DFT results

acetic acid adsorbed on Si0.5Ge0.5(100)-(2×1), with one H on each dimer atom, coverage 0.82 per nm², reacted: C2H5O2 (with H from the surface, on Si) / RPBE-D3//r2SCAN+rVV10 (remark: not checked against measurements; one random arrangement of the alloy; other products may be lower) / adsorption energy of the reacted state relative to the gas-phase molecule (negative if exothermic) -0.80 eV
Al(NMe2)3 adsorbed on Si(100)-(2×1), with one Cl on each dimer atom, coverage 0.85 per nm², reacted: AlC6H18N3Cl (with Cl from the surface, on Si) / r2SCAN+rVV10 (remark: not checked against measurements; counts from the monomer, though the vapour can be largely dimers; other products may be lower) / adsorption energy of the reacted state relative to the gas-phase molecule (negative if exothermic) -0.95 eV
ClF3 adsorbed on fluorinated monoclinic HfO2(001), with 7.6 bridging F per nm², coverage 0.95 per nm², reacted: split into F2Cl (on O) and F (on Hf), 1 Cl-F bond opened / HSE06-D3//r2SCAN+rVV10 (remark: not checked against measurements; one of several forms of this termination; the surface is metastable, as it has a lower form; other products may be lower) / adsorption energy of the reacted state relative to the gas-phase molecule (negative if exothermic) -1.63 eV
AlMe3 adsorbed on bare anatase TiO2(001), coverage 0.78 per nm², reacted: split into AlCH3 (on O) and 2 × CH3 (on Ti), 2 Al-C bonds opened / ωB97M-V//r2SCAN+rVV10 (remark: not checked against measurements; the real surface's reconstruction is left out; counts from the monomer, though the vapour can be largely dimers; other products may be lower) / adsorption energy of the reacted state relative to the gas-phase molecule (negative if exothermic) -4.18 eV
Si(nPr)Cl3 adsorbed on bare Ru(0001), coverage 0.99 per nm², reacted: split into SiC3H7Cl2 (on Ru) and Cl (on Ru), 1 Si-Cl bond opened / r2SCAN+rVV10 (remark: this method missed its lab check; other products may be lower) / adsorption energy of the reacted state relative to the gas-phase molecule (negative if exothermic) -3.35 eV
PhSH adsorbed on bare RuO2(110), coverage 0.85 per nm², reacted: split into C6H5S (on Ru) and H (on O), 1 S-H bond opened / vdW-DF2 (remark: the same calculation in r2SCAN+rVV10 missed its lab check; other products may be lower) / adsorption energy of the reacted state relative to the gas-phase molecule (negative if exothermic) -2.35 eV
atomic oxygen adsorbed on the GaAs(110) surface with one OH on each topmost Ga atom and one H on each topmost As atom, coverage 0.74 per nm², reacted: OH (with H from the surface, on As) / ωB97M-V//r2SCAN+rVV10 (remark: not checked against measurements; the surface is metastable, as it has a lower form; other products may be lower) / adsorption energy of the reacted state relative to the gas-phase molecule (negative if exothermic) -5.06 eV
GaEt3 adsorbed on Mo(110), with half a layer of O in threefold hollows (2×1), coverage 0.89 per nm², reacted: split into GaC4H10 (on O) and C2H5 (on Mo), 1 Ga-C bond opened / r2SCAN+rVV10 (remark: not checked against measurements; other products may be lower) / adsorption energy of the reacted state relative to the gas-phase molecule (negative if exothermic) -2.08 eV
SiCl4 adsorption complex on clean Rh(111), coverage 1.01 per nm², reacted: split into SiCl3 (on Rh) and Cl (on Rh), 1 Si-Cl bond opened / vdW-DF2 (remark: the same calculation in r2SCAN+rVV10 missed its lab check; other products may be lower) / adsorption energy of the reacted state relative to the gas-phase molecule (negative if exothermic) -1.57 eV
H2O2 on bare θ-TaN(0001) with an Ta outermost layer, coverage 1.12 per nm², reacted: split into 2 × OH (on Ta), 1 O-O bond opened / vdW-DF2 (remark: the same calculation in r2SCAN+rVV10 missed its lab check; the surface is metastable, as it has a lower form) / adsorption energy of the reacted state relative to the gas-phase molecule (negative if exothermic) -7.98 eV
AlMe3 adsorbed on bare Ge(100), with buckled dimers (p(2×2)), coverage 0.78 per nm², reacted: split into AlC2H6 (on Ge) and CH3 (on Ge), 1 Al-C bond opened / HSE06-D3//r2SCAN+rVV10 (remark: the same calculation in r2SCAN+rVV10 missed its lab check; counts from the monomer, though the vapour can be largely dimers; other products may be lower) / adsorption energy of the reacted state relative to the gas-phase molecule (negative if exothermic) -2.08 eV
Ga(NMe2)3 adsorbed on α-cristobalite SiO2(101) with 4.9 single silanols per nm², coverage 0.61 per nm², reacted: GaC6H19N3 (with H from the surface, on O) / r2SCAN+rVV10 (remark: this method missed its lab check; counts from the monomer, though the vapour can be largely dimers; other products may be lower) / adsorption energy of the reacted state relative to the gas-phase molecule (negative if exothermic) -2.63 eV
dicobalt hexacarbonyl tert-butylacetylene adsorbed on bare Ir(111), coverage 0.63 per nm², reacted: split into Co2C10H9O4 (on Ir), 2 × CO (on Ir) and H (on Ir), 1 C-H and 2 Co-C bonds opened / rev-vdW-DF2 (remark: the same calculation in r2SCAN+rVV10 missed its lab check; other products may be lower) / adsorption energy of the reacted state relative to the gas-phase molecule (negative if exothermic) -5.96 eV
HCl adsorption on the bare tetragonal-phase SrTiO3(001) slab, TiO2 termination, coverage 0.83 per nm², reacted: split into Cl (on Ti) and H (on O), 1 Cl-H bond opened / ωB97M-V//r2SCAN+rVV10 (remark: not checked against measurements; the real surface's reconstruction is left out; other products may be lower) / adsorption energy of the reacted state relative to the gas-phase molecule (negative if exothermic) -1.96 eV
HCl adsorbed on hydroxylated α-Al2O3(1-102), with 4.1 terminal OH and 4.1 bridging OH per nm², coverage 0.82 per nm², reacted: split into Cl (on Al) and H (on O), 1 Cl-H bond opened / HSE06-D3//r2SCAN+rVV10 (remark: not checked against measurements) / adsorption energy of the reacted state relative to the gas-phase molecule (negative if exothermic) -2.15 eV
AlMe3 adsorbed on bare Cu2O(111), coverage 0.81 per nm², reacted: split into AlCH3 (on O), CH3 (on O) and CuCH3O (with CuO from the surface, unbound), 2 Al-C bonds opened / ωB97M-V//r2SCAN+rVV10 (remark: not checked against measurements; counts from the monomer, though the vapour can be largely dimers; other products may be lower) / adsorption energy of the reacted state relative to the gas-phase molecule (negative if exothermic) -3.54 eV
F2 adsorbed on β-Si3N4(0001) with 6.0 F and 6.0 NH per nm², coverage 0.67 per nm², reacted: split into F (on N) and F (on Si), 1 F-F bond opened / HSE06-D3//r2SCAN+rVV10 (remark: not checked against measurements; other products may be lower) / adsorption energy of the reacted state relative to the gas-phase molecule (negative if exothermic) -2.01 eV
acetic acid adsorbed on bare monoclinic ZrO2(-111), coverage 0.75 per nm², reacted: split into C2H3O2 (on Zr) and H (on O), 1 O-H bond opened / HSE06-D3//r2SCAN+rVV10 (remark: other products may be lower) / adsorption energy of the reacted state relative to the gas-phase molecule (negative if exothermic) -2.75 eV
AlMe2(OiPr) adsorbed on bare rutile SnO2(110), coverage 0.78 per nm², reacted: split into AlC4H10O (on O and Sn) and CH3 (on O), 1 Al-C bond opened / rev-vdW-DF2//r2SCAN+rVV10 (remark: not checked against measurements; electrons probably enter the slab's conduction band, so it's sensitive to the cell and method; depends on the slab's thickness; counts from the monomer, though the vapour can be largely dimers; other products may be lower) / adsorption energy of the reacted state relative to the gas-phase molecule (negative if exothermic) -4.47 eV
GeH2 adsorption complex on clean Cu(111), coverage 1.14 per nm², reacted: split into Ge (on Cu) and 2 × H (on Cu), 2 Ge-H bonds opened / r2SCAN+rVV10 (remark: this method missed its lab check; other products may be lower) / adsorption energy of the reacted state relative to the gas-phase molecule (negative if exothermic) -3.27 eV
GaMe3 adsorbed on amorphous InGaZnO4 with 6.9 OH per nm², coverage 0.86 per nm², reacted: split into GaC2H6 (on O) and CH3 (on Ga), 1 Ga-C bond opened / RPBE-D3//r2SCAN+rVV10 (remark: not checked against measurements; one small patch, and a learned potential made the glass; the surface is metastable, as it has a lower form; other products may be lower) / adsorption energy of the reacted state relative to the gas-phase molecule (negative if exothermic) -2.01 eV
SiCl4 on clean TiN(100), coverage 0.86 per nm², reacted: split into SiCl3 (on Ti) and Cl (on Ti), 1 Si-Cl bond opened / vdW-DF2 (remark: the same calculation in r2SCAN+rVV10 missed its lab check; other products may be lower) / adsorption energy of the reacted state relative to the gas-phase molecule (negative if exothermic) -2.52 eV
acetic acid adsorbed on bare wurtzite ZnO(10-10), coverage 0.75 per nm², reacted: split into C2H3O2 (on Zn) and H (on O), 1 O-H bond opened / HSE06-D3//r2SCAN+rVV10 (remark: not checked against measurements) / adsorption energy of the reacted state relative to the gas-phase molecule (negative if exothermic) -2.34 eV
SiMeCl3 adsorbed on bare RuAl(110), coverage 1.00 per nm², reacted: split into SiCH3 (on Al and Ru) and 3 × Cl (on Al and Ru), 3 Si-Cl bonds opened / rev-vdW-DF2 (remark: the same calculation in r2SCAN+rVV10 missed its lab check; other products may be lower) / adsorption energy of the reacted state relative to the gas-phase molecule (negative if exothermic) -3.29 eV